Task: estimate the r²SCAN+rVV10//rev-vdW-DF2 result for the surface reaction CH3N(CH)CCH_ads → CH3NCCH_ads + CH_ads at the Al/Co-terminated (110) surface of CoAl (remark: not checked against measurements; the slab's lower magnetic state isn't used).
Answer: reaction energy (each species adsorbed separately) -0.16 eV

Task: estimate the optB88-vdW//r²SCAN+rVV10 result for the reaction [C5H7O2]* + MoO2Cl2 → Cl* + [C5H7O2]MoO2Cl at a full inhibitor layer of acetylacetone (enol) (bound by Hacac + NH2* → C5H7O2* + NH3; 3.4 per nm²) on a-Si3N4 slab terminated by NH2 (4.3 nm⁻²) and NH (4.3 nm⁻²) (1.16 nm² surface unit cell) (remark: not checked against measurements; its edge-sharing tetrahedra may be unusually reactive; one patch of a glass that a learned potential made; the slab has a lower form).
Answer: reaction energy (from the separated reactants to the adsorbed products) -0.02 eV and reaction energy (from the separated reactants to the separated products) 0.17 eV

Task: estimate the rev-vdW-DF2 result for the reaction Ni(cyclo[CCHCHCHCH])(NO)* → Ni(NO)* + cyclo[CCHCHCHCH]* on Ni/Si-terminated NiSi(111) (remark: this method puts whole depositions too far uphill).
Answer: reaction energy (each species adsorbed separately) -0.10 eV

Task: estimate the optB88-vdW//rev-vdW-DF2 result for the bond scission of adsorbed CH3CHCH2 that gives CH3CCH2* and H* on copper (111) (remark: not checked against measurements).
Answer: reaction energy (each species adsorbed separately) 0.90 eV

Q: What does optB88-vdW//rev-vdW-DF2 give for SiCl2CH3* dissociation into CH3* and SiCl2* on Ru(0001) (remark: not checked against measurements)?
A: The reaction energy (each species adsorbed separately) is 0.07 eV.

Q: What does HSE06-D3(BJ)//r²SCAN+rVV10 give for the reaction aniline → aniline* (which only swaps a proton with the surface) on OH-terminated amorphous HfO2 (6.7 OH nm⁻²) (1.19 nm² surface unit cell) (remark: not checked against measurements; one patch of a glass that a learned potential made; other bonds change too; the step only swaps a proton, and leaves the molecule whole)?
A: The reaction energy (from the separated reactants to the adsorbed products) is -1.51 eV.

Task: estimate the r²SCAN+rVV10//rev-vdW-DF2 result for Ta(HI)(NH)* dissociation into Ta(NH)* + HI* on the nitrogen-terminated (10-11) surface of ε-TaN (remark: this method puts whole depositions too far uphill).
Answer: reaction energy (each species adsorbed separately) -0.20 eV

Task: estimate the r²SCAN+rVV10//rev-vdW-DF2 result for the decomposition step of surface-bound cyclic CH(SiH3)CHCHCHCH to cyclic CH(SiH2)CHCHCHCH plus adsorbed H on Co/Si-terminated CoSi(100) (remark: not checked against measurements; the slab's lower magnetic state isn't used).
Answer: reaction energy (each species adsorbed separately) -0.83 eV

Task: estimate the optB88-vdW//rev-vdW-DF2 result for the reaction (CH3)2NNH2* → CH3N(CH3)NH* + H* on N/Ti-terminated TiN(100) (remark: not checked against measurements).
Answer: reaction energy (each species adsorbed separately) 0.17 eV

Task: estimate the RPBE//r²SCAN+rVV10 result for the etch step *ZrF5 + *O + HF(g) + H2O(g) → *ZrF5-F + *O-H + H2O(g) (HF splitting its H-F bond over ZrF5 and O, with H2O as the proton's relay) on fluorinated m-ZrO2(-111) with 18.0 F/nm² (surface unit cell of 1.33 nm²) (remark: not checked against measurements; other bonds change too; the product isn't quite the equation's; the surface is metastable, as it has a lower form).
Answer: reaction energy (from the separated reactants to the separated products) 0.83 eV

Q: What does optB88-vdW//rev-vdW-DF2 give for *MoF4 → *MoF3 + *F on t-MoSi2(112) (tetragonal phase, Si-terminated) (remark: this method puts whole depositions too far uphill)?
A: The reaction energy (each species adsorbed separately) is -1.03 eV.

Q: What does optB88-vdW//rev-vdW-DF2 give for the reaction AlCpI* → Al(Cp)* + I* on Al-terminated Al3Ta(110) (remark: this method puts whole depositions too far uphill)?
A: The reaction energy (each species adsorbed separately) is 0.18 eV.

Q: What does optB88-vdW//r²SCAN+rVV10 give for the reaction O-H* + Si(OH)(OtBu)3 → O-Si(OtBu)3* + H2O (Si(OH)(OtBu)3 = tris(tert-butoxy)(hydroxy)silane) on OH-terminated amorphous SiO2 (4.1 OH nm⁻²) (1.45 nm² surface unit cell) (remark: not checked against measurements; one patch of a glass that a learned potential made; the slab has a lower form)?
A: The reaction energy (from the separated reactants to the adsorbed products) is -1.40 eV, the reaction energy (from the separated reactants to the separated products) is -1.31 eV and the desorption energy of the gaseous product is 0.09 eV.

Task: estimate the r²SCAN+rVV10//rev-vdW-DF2 result for the reaction AlCpI* → AlI* + (Cp)* on Al/Ir-terminated IrAl(110) (remark: this method puts whole depositions too far uphill).
Answer: reaction energy (each species adsorbed separately) 0.35 eV

Q: What does r²SCAN+rVV10//rev-vdW-DF2 give for the reaction AlCpI* → Al(Cp)* + I* on Al/Rh-terminated RhAl(110) (remark: this method puts whole depositions too far uphill)?
A: The reaction energy (each species adsorbed separately) is -0.61 eV.

Task: estimate the RPBE//rev-vdW-DF2 result for the reaction Al(N(CH3)2)2(acac)* → Al(N(CH3)2)(acac)* + N(CH3)2* on Al-terminated RuAl(100) (acac: acetylacetonate) (remark: this method puts whole depositions too far uphill).
Answer: reaction energy (each species adsorbed separately) -0.08 eV